{"formula": "AlBa₃GeSn₂", "sg": "Imm2", "xc": "hybrid DFT (HSE06)", "incompressibility [GPa]": 33}
{"formula": "Hf2WSi3C6", "sg": "P3m1", "xc": "PET-OMat-S (machine-learned potential)", "remark": "without LO-TO splitting", "ω_max(Γ) [1/cm]": 812}
{"formula": "BiPd₂Te", "sg": "P6̄m2", "xc": "WC", "theoretical energy band gap [eV]": 0.00}
{"formula": "Co₄Ta₂W₃", "sg": "P3̄m1", "xc": "PET-OMat-S (machine-learned potential)", "remark": "without LO-TO splitting", "ω_max(Γ) [1/cm]": 196}
{"formula": "CsRb2PO4", "sg": "I-42m", "xc": "hybrid DFT (HSE06)", "remark": "doubtful: two programs disagree under PBEsol", "harmonic average of the effective mass of holes over crystal directions [mₑ]": 4.457}
{"formula": "AuBa₂N", "sg": "Cmcm", "case": "-2% biaxial strain in the (001) plane", "xc": "DFT (PBEsol)", "cell volume per atom [Å³/atom]": 25.5}
{"formula": "Ga₂NiRh₃", "sg": "P3̄m1", "case": "-2% uniaxial strain along [1-100]", "xc": "BEEF-vdW", "DOS within ~0.2 eV of EF [states/eV per atom]": 0.800, "spin polarization near EF [%]": -44.74, "maximum local spin moment [μ_B]": 0.690}
{"formula": "Al₄AsGaN₄", "sg": "I4̄m2", "case": "+3% uniaxial strain along [001]", "xc": "DFT (r2SCAN)", "DOS within ~0.2 eV of EF [states/eV per atom]": 0.106, "strain energy Es [meV/atom]": 4.892, "stress along the uniaxial loading direction (positive for tension) [GPa]": 4.219}